First-principles data

At the r²SCAN level, Sr2Nb2O7 (space group C2/m) shows a density of 4.00 g/cm³, an energy above competing phases of 75 meV/atom and a cohesive energy of 6.43 eV/atom. Experiment gives Sr2Nb2O7 (Cmc21) a density of 5.1 g/cm³ (X-ray density).

At the r2SCAN+rVV10 level, Ca₃NF₃ (space group Pm3̄m, No. 221) shows a density of 2.94 g/cm³, an energy above competing phases of 42 meV/atom and a cohesive energy of 5.13 eV/atom.

At the r²SCAN level, intermetallic CaTa₂Ru₃ (space group P3̄m1, No. 164) shows a density of 11.89 g/cm³, an energy above competing phases of 125 meV/atom, a cohesive energy of 6.37 eV/atom and a states at Fermi level of 0.22 per eV per atom.

According to r²SCAN, Zn₃Sn₂O₇ (zinc tin oxide) (space group Cmc2₁, No. 36) has a density of 6.82 g/cm³, an energy above competing phases of 55 meV/atom and a cohesive energy of 4.27 eV/atom.

At the r²SCAN level, Zn2MnPd2O8 (space group C2/m) shows a density of 6.18 g/cm³, an energy above competing phases of 39 meV/atom and a cohesive energy of 4.03 eV/atom.

At the r²SCAN level, LiMg3Pb2 (space group Ibam) shows a density of 5.78 g/cm³, an energy above competing phases of 50 meV/atom, a cohesive energy of 2.24 eV/atom and a states at Fermi level of 0.30 per eV per atom.

At the r²SCAN level, intermetallic PtAg₂ (space group Immm, No. 71) shows a density of 13.79 g/cm³, an energy above competing phases of 44 meV/atom, a cohesive energy of 3.81 eV/atom and a states at Fermi level of 0.28 per eV per atom.

At the r2SCAN+rVV10 level, Hg3Bi4Sb2 (space group P-1) shows a density of 10.11 g/cm³, an energy above competing phases of 56 meV/atom, a cohesive energy of 1.95 eV/atom and a states at Fermi level of 0.29 per eV per atom.

According to r²SCAN, intermetallic Pr₂MgNi₂ (space group P4/mbm, No. 127) has a density of 6.34 g/cm³, an energy above competing phases of -10 meV/atom and a states at Fermi level of 0.67 per eV per atom.

At the r2SCAN+rVV10 level, Nd₅GaTe₄ (neodymium gallium telluride) (space group I4/m, No. 87) shows a density of 6.92 g/cm³, an energy above competing phases of 4 meV/atom and a states at Fermi level of 0.38 per eV per atom.

According to r²SCAN, V₅Ge₃C (space group P6₃/mcm, No. 193) has a density of 7.04 g/cm³, an energy above competing phases of 21 meV/atom, a cohesive energy of 5.20 eV/atom and a states at Fermi level of 0.60 per eV per atom.

According to r²SCAN, intermetallic Ta₃Mn₂ (space group P4/mmm, No. 123) has a density of 14.50 g/cm³, an energy above competing phases of 24 meV/atom, a cohesive energy of 6.15 eV/atom and a states at Fermi level of 0.34 per eV per atom.

According to r²SCAN, thulium borate (TmBO₃) (space group Ama2, No. 40) has a density of 6.69 g/cm³ and an energy above competing phases of 95 meV/atom.

At the r2SCAN+rVV10 level, Heusler Co₂TiSn (space group Fm3̄m, No. 225) shows a density of 8.59 g/cm³, an energy above competing phases of -75 meV/atom, a cohesive energy of 4.99 eV/atom and a states at Fermi level of 0.21 per eV per atom. Measurements on Co2TiSn (Fm-3m) find a density of 8.49 g/cm³ (AlCu2Mn type, X-ray density).

According to r²SCAN, Ca3Cu6Ga5 (space group Immm) has a density of 5.97 g/cm³, an energy above competing phases of 16 meV/atom, a cohesive energy of 3.46 eV/atom and a states at Fermi level of 0.37 per eV per atom.

At the r2SCAN+rVV10 level, RbTlGeS3 (space group C2/m) shows a density of 4.49 g/cm³, an energy above competing phases of -7 meV/atom and a cohesive energy of 3.57 eV/atom.

According to r²SCAN, lukkulaisvaaraite (Ag₂Pd₁₄Te₉) has a density of 9.71 g/cm³, an energy above competing phases of 40 meV/atom, a cohesive energy of 3.67 eV/atom and a states at Fermi level of 0.37 per eV per atom. Experiment gives Ag2Pd14Te9 (I4/m) a density of 9.9 g/cm³ (lukkulaisvaaraite, measured on synthetic sample).

According to r²SCAN, lithium cyanamide (Li₂CN₂) (space group I4/mmm, No. 139) has a density of 1.53 g/cm³, an energy above competing phases of -367 meV/atom and a cohesive energy of 4.83 eV/atom. In experiments on Li2CN2 (I4/mmm), the density is 1.51 g/cm³ (tetragonal).

At the r²SCAN level, BaFeF₄ (barium iron fluoride) (space group Cmc2₁, No. 36) shows a density of 4.93 g/cm³, an energy above competing phases of 25 meV/atom and a cohesive energy of 4.99 eV/atom. In experiments on BaFeF4 (Cmc21), the density is 4.74 g/cm³.

At the r²SCAN level, Sc5Pd2 (space group C2/c) shows a density of 4.76 g/cm³, an energy above competing phases of 60 meV/atom, a cohesive energy of 4.56 eV/atom and a states at Fermi level of 1.30 per eV per atom.

At the r²SCAN level, L21 Co₂CrAl shows a density of 7.19 g/cm³, an energy above competing phases of 74 meV/atom, a cohesive energy of 4.33 eV/atom and a states at Fermi level of 0.53 per eV per atom.

According to HSE06, pyrochlore Dy₂Pt₂O₇ has a density of 10.53 g/cm³ and an energy above competing phases of -149 meV/atom.

According to r²SCAN, Sc3Zr2In3 (space group P63/mcm) has a density of 5.78 g/cm³, an energy above competing phases of 67 meV/atom, a cohesive energy of 4.22 eV/atom and a states at Fermi level of 1.15 per eV per atom.

At the r²SCAN level, CdCr₄Se₈ (cadmium chromium selenide) (space group F4̄3m, No. 216) shows a density of 5.42 g/cm³, an energy above competing phases of 43 meV/atom, a cohesive energy of 3.44 eV/atom and a states at Fermi level of 0.19 per eV per atom.